Q: What does LDA on r2SCAN+rVV10 geometries give for the 180° domain wall on (010) in polar orthorhombic (Pca21) ZrO2 (with the tetragonal pattern reversed and the polar layers in register, which is locally Pbca, at +2% biaxial strain across the polar axis) (remark: not checked against measurements)?
A: The domain wall formation energy (DWE) is 4.1 mJ/m².

Task: estimate the LDA on r2SCAN+rVV10 geometries result for the 180° domain wall on (11-20) in wurtzite CuBr (the armchair inversion boundary) (remark: not checked against measurements; the functionals may have ended in unlike forms of the wall; a lower form on the path isn't counted).
Answer: domain wall formation energy (DWE) -11.1 mJ/m²

Task: estimate the HSE06 on r2SCAN+rVV10 geometries result for the 180° domain wall on (010) in polar orthorhombic (Pca21) Hf0.5Zr0.5O2 (with the tetragonal pattern reversed and the polar layers in register, which is locally Pbca, cations ordered in planes that alternate along c) (remark: not checked against measurements).
Answer: domain wall formation energy (DWE) -12.4 mJ/m²

Task: estimate the PBEsol on r2SCAN+rVV10 geometries result for the 180° domain wall on (11-20) in wurtzite Al0.667Mg0.167Hf0.167N (the armchair inversion boundary, one random arrangement of 240 sites) (remark: not checked against measurements).
Answer: domain wall formation energy (DWE) 237 mJ/m² and average domain wall migration barrier per unit area for a one-step advance of a flat wall 142 mJ/m²

Task: estimate the r2SCAN result for the 180° domain wall on (110) in polar orthorhombic (Pca21) Zr0.75Hf0.25O2 (with the tetragonal pattern kept and the polar layers shifted by half a cell, cations ordered with one Hf in each 12-atom cell) (remark: not checked against measurements; the cell's two walls differ).
Answer: domain wall formation energy (DWE) 335.1 mJ/m² and coherent domain-wall motion barrier per step, with O kept in its cation tetrahedron 18.9 mJ/m²

Task: estimate the HSE06 on r2SCAN+rVV10 geometries result for the 180° domain wall on (010) in polar orthorhombic (Pca21) Hf0.857La0.071Ta0.071O2 (with the tetragonal pattern reversed and the polar layers in register, which is locally Pbca, one random arrangement of 168 sites) (remark: not checked against measurements).
Answer: domain wall formation energy (DWE) -32 mJ/m²